Simulation summary

Task: estimate the r2SCAN+U+rVV10 result for Rb2NiBr5 (I4mm).
Answer: shear modulus 5.4 GPa, Young's modulus E 14.8 GPa, negative ratio of transverse to axial strain 0.35, D_calc 3.96 g/cc, bulk modulus of elasticity 16.9 GPa and universal elastic anisotropy (A_U) 0.68

Q: What does DFT (r2SCAN) give for ZrFeAl5 (P4/mmm)?
A: The shear modulus is 82.4 GPa, the Young's modulus E is 197 GPa, the negative ratio of transverse to axial strain is 0.20, the D_calc is 4.13 g/cc, the bulk modulus of elasticity is 109 GPa and the universal elastic anisotropy (A_U) is 0.03.

Q: What does DFT (r2SCAN) give for BaMgGe2 (Pnma)?
A: The shear modulus is 31.9 GPa, the Young's modulus E is 77.5 GPa, the negative ratio of transverse to axial strain is 0.21, the D_calc is 4.92 g/cc, the bulk modulus of elasticity is 44.7 GPa and the universal elastic anisotropy (A_U) is 0.66.

Q: What does DFT (r2SCAN) give for Sr₄Pd₃Ge (Pmm2)?
A: The shear modulus is 14.9 GPa, the Young's modulus E is 39.5 GPa, the negative ratio of transverse to axial strain is 0.33, the D_calc is 5.43 g/cc, the bulk modulus of elasticity is 37.9 GPa and the universal elastic anisotropy (A_U) is 0.64.

Task: estimate the DFT (r2SCAN) result for 4H-gold.
Answer: shear modulus 20.6 GPa, Young's modulus E 59.2 GPa, negative ratio of transverse to axial strain 0.44, D_calc 18.6 g/cc, bulk modulus of elasticity 153 GPa and universal elastic anisotropy (A_U) 0.67
When Au (Fm-3m) is measured, the Young's modulus is 82.7 GPa (wrought), the Poisson's ratio is 0.44 (293 K), the density is 19.3 g/cm³ (pure) and the bulk modulus is 173.2 GPa (298 K, isothermal). When Au (fcc, Fm-3m) is measured, the shear modulus is 28 GPa (polycrystal).

Task: estimate the r2SCAN+rVV10 result for C13H15CuN3O5 (Pc).
Answer: shear modulus 7.1 GPa, Young's modulus E 18.6 GPa, negative ratio of transverse to axial strain 0.31, D_calc 1.70 g/cc, bulk modulus of elasticity 13.4 GPa and universal elastic anisotropy (A_U) 2.7

Q: What does DFT (r2SCAN) give for YZn₁₀Ga₂ (Fmmm)?
A: The shear modulus is 41.5 GPa, the Young's modulus E is 107 GPa, the negative ratio of transverse to axial strain is 0.29, the D_calc is 7.24 g/cc, the bulk modulus of elasticity is 85.6 GPa and the universal elastic anisotropy (A_U) is 0.57.

Task: estimate the r2SCAN+rVV10 result for Sr₂Sb₃ (P2₁/c).
Answer: shear modulus 21.9 GPa, Young's modulus E 54.6 GPa, negative ratio of transverse to axial strain 0.25, D_calc 5.42 g/cc, bulk modulus of elasticity 36.0 GPa and universal elastic anisotropy (A_U) 0.11